Calculated properties

Crystal & Space group & Method & Remark & Result \\
\hline
Sc6CuAl3 & P21/m & r2SCAN & - & E$_{form}$ -0.3 eV per atom \\
Lu6WO12 & R-3 & a search for hops corrected in HSE06 (with a learned potential, which alone relaxed some or all structures) & here with no correction for the supercell's size & HSE06 migration energy for vacancy-mediated O diffusion along the most favorable pathway 1.04 eV \\
LiGa & Fd$\bar{3}$m & r2SCAN & - & elastic shear modulus 41 GPa; Young modulus 98 GPa \\
Mg$_{2}$ZnSe$_{2}$S & P2$_{1}$ & r²SCAN+rVV10 & - & elastic shear modulus 21 GPa; Young modulus 56 GPa \\